| Compound | Symmetry | Theory | Result |
|---|---|---|---|
| ZnBeS2 | Pmc21, #26 | r²SCAN | conduction-band density-of-states effective mass 0.76 m_e; effective density of states in the conduction band at 300 K 1.7e+19 cm⁻³; energy separation to the next conduction band 0.22 eV; hole eff. mass 0.77 m_e; mh* (DOS) 0.99 m_e; valence band effective density of states Nv at 300 K 2.5e+19 cm⁻³ |
| LiAlTe2 | I-42d | r²SCAN+rVV10 | conduction-band density-of-states effective mass 0.41 m_e; effective density of states in the conduction band at 300 K 6.5e+18 cm⁻³; energy separation to the next conduction band 0.48 eV; hole eff. mass 0.73 m_e; mh* (DOS) 0.74 m_e; valence band effective density of states Nv at 300 K 1.6e+19 cm⁻³ |
| LiY2MoO6 | P21/c, #14 | r²SCAN+U | conduction-band density-of-states effective mass 2.6 m_e; effective density of states in the conduction band at 300 K 1e+20 cm⁻³; energy distance to the next-lowest conduction band with the same spin orientation 0.02 eV; hole eff. mass 16 m_e; mh* (DOS) 17 m_e; valence band effective density of states Nv at 300 K 1.8e+21 cm⁻³ |
| Ba3MgSb2O9 | P63/mmc | r²SCAN | conduction-band density-of-states effective mass 0.42 m_e; effective density of states in the conduction band at 300 K 6.8e+18 cm⁻³; energy separation to the next conduction band 0.70 eV; hole eff. mass 2.2 m_e; mh* (DOS) 2.0 m_e; valence band effective density of states Nv at 300 K 7.3e+19 cm⁻³ |